1. strontium iron copper phosphide Sr2FeCuP2 [P-6m2]: GGA-PBEsol (remark: not the ground state; without LO-TO splitting) maximum zone-center phonon frequency (no LO-TO splitting) 338 cm⁻¹
2. UAsTe [P4/nmm], +3% biaxial strain in the (001) plane: AM05 average DOS within approximately ±0.2 eV of the Fermi level 2.878 states/eV per atom, spin polarisation near the Fermi level 87.85 %, largest on-site spin moment 2.052 Bohr magnetons, strain energy 14.34 meV atom⁻¹, average in-plane normal stress (+ tensile, − compressive) 3.462 GPa [experimental value: unstrained UAsTe (UGeTe type, I4/mmm): ordered moment 1.6 μB (for U)]
3. Sc5NbRu8In2 [P2/m]: GGA-PBEsol Θ_D (elastic) 390.3 K
4. Ba2AuCuAs2 [P-6m2], at 8 GPa: GGA-PBEsol calculated band gap 0.00 eV
5. La4PdAg3 [Pmm2], -0.75% biaxial strain in the (001) plane: vdW-DF2 calculated band gap 0.00 eV
6. Al4CO4 [Cmc21]: MGGAC conduction-band effective mass 0.41 m0
7. lutetium iron oxide Lu3FeO6 [Cmc21]: PET-OMat-S (machine-learned potential) Voigt–Reuss–Hill shear modulus 66.10 GPa, VRH Young's modulus 172.3 GPa, Poisson's ratio from the Hill-averaged bulk and shear moduli 0.304, polycrystalline longitudinal sound velocity 5.130 km/s, transverse wave speed c_T in a polycrystalline solid 2.724 km/s, Θ_D (elastic) 389.3 K
8. Co-Ni-Cu compound CoNi3Cu2 [P-3m1]: PET-OMat-S (machine-learned potential) elastic stiffness constant C44 63.92 GPa, Poisson's ratio from the Hill-averaged bulk and shear moduli 0.309, polycrystalline longitudinal sound velocity 5.579 km/s, transverse wave speed c_T in a polycrystalline solid 2.933 km/s, Θ_D (elastic) 437.6 K